Calculated properties

crystal	case	theory	remark	infrared intensity (per cell, field normal to the surface) [km/mol]
alpha-cristobalite SiO2 (101) surface carrying 4.9 × 10¹⁴ single silanols/cm²	band of the bend of CH bonded to two C and Ru (mixed with the C-C stretch of CH bonded to two C and Ru; the 3rd highest in wavenumber of 5 such; 2 modes per cell) at the reacting site before the step O-Ru(C5H5)* + HCOOH → O-Ru(O2CH)* + CpH (earlier: RuCp2 binds at O-H and loses Cp as CpH), simulation cell of 1.6 nm²	rev-vdW-DF2	not checked against measurements	1.6